Simulation summary

Be3CdS3Se (R3m); r2SCAN meta-GGA; computed direct band gap: 1.456 eV
3R-MoSe2, +1.2% biaxial strain in the (0001) plane; DD-RSH-CAM; computed direct band gap: 1.731 eV; vs expt.: unstrained MoSe2 (P63/mmc): smallest direct gap 1.57 eV (300 K, A exciton transition energy, exciton binding not added)
GaAl3BP5 (R3m), +1% biaxial strain in the (0001) plane; DFT-LDA; computed direct band gap: 0.868 eV
Ge2Bi2Se5 (R3m); HSE06 hybrid DFT; computed direct band gap: 0.411 eV